Formula & Space group & expt. & Functional & Energy of formation [eV/atom] \\
\hline
Ge6 Lu4 Os7 & Im-3m, no. 229 & - & DFT-r2SCAN & -0.46 \\
Cl3 F1 Rb2 V1 & Immm, no. 71 & - & r2SCAN+U+rVV10 & -2.27 \\
K4 Np3 O12 Rb1 & Im-3m, no. 229 & - & DFT-r2SCAN & -2.67 \\
SrZn2(AsO4)2 & P21/c & - & DFT-r2SCAN & -1.88 \\
ScHfCu2Al4 & Amm2 & - & DFT-r2SCAN & -0.42 \\
Ra3Tc2O7 & I4/mmm & - & DFT-r2SCAN & -2.39 \\
Ag2 Mg1 S4 Te1 & Imma, no. 74 & - & DFT-r2SCAN & -0.41 \\
filled β-cristobalite-type CsTaN2 & - & - & DFT-r2SCAN & -1.12 \\
Na3 Ni1 O3 & P-1, no. 2 & - & r2SCAN+U & -1.37 \\
Cs5 O4 Sc1 & Pmmn, no. 59 & - & r2SCAN+rVV10 & -1.90 \\
Ac1 Hg1 I1 O6 & P312, no. 149 & - & DFT-r2SCAN & -1.34 \\
C14H8N2O8 & Aea2 & - & r2SCAN+rVV10 & -0.49 \\
Ca1 Cl6 K1 Np1 & P-31c, no. 163 & - & r2SCAN+U & -2.48 \\
Fe1 Ni1 Pd6 & P4/mmm, no. 123 & - & DFT-r2SCAN & -0.07 \\
chalcomenite (CuSeO3·2H2O) & - & formation enthalpy -998.6 kJ/mol for CuSeO3(H2O)2 (single crystal, 298.15 K, reaction calorimetry) & DFT-r2SCAN & -0.94 \\
Al1 Cu8 Zn2 & Immm, no. 71 & - & DFT-r2SCAN & -0.04 \\